DFT results

Q: What does r2SCAN meta-GGA give for Pd2Cu5Au2 (space group C2/m)?
A: The CIE 1976 lightness is 83, the CIE a* is 1, the yellowness (b*) is 5 and the C*ab is 5.

Task: estimate the r2SCAN+rVV10 result for CsBaScBr6 (space group P-31c).
Answer: Bader volume averaged over Cs sites 40.0 Å^3, Bader volume averaged over Ba sites 29.3 Å^3, Bader volume averaged over Sc sites 10.4 Å^3 and Bader volume averaged over Br sites 43.7 Å^3

Q: What does r2SCAN+rVV10 give for BaAg2Cl6 (space group Immm)?
A: The G is 11.5 GPa, the modulus of elasticity is 31.4 GPa, the Poisson's ratio σ is 0.37, the ρ is 4.01 g/cm^3, the bulk modulus (K) is 38.0 GPa and the universal elastic anisotropy index is 1.5.

Task: estimate the r2SCAN meta-GGA result for CoRu3Sc4 (space group I4/mmm).
Answer: atomic volume 16.2 Å³/atom